| crystal | space group | case | method | remark | rigid-block cohesive strength estimated at the separation of maximum traction in r2SCAN [GPa] |
|---|---|---|---|---|---|
| Ti (titanium) | P63/mmc, no. 194 | (11-20) cleavage, cut across the 1.47 Å interlayer gap | RPBE on rescaled r²SCAN geometries | not checked against measurements; in r2SCAN the structure is unstable, or nearly so, even before it's strained | 18.4 |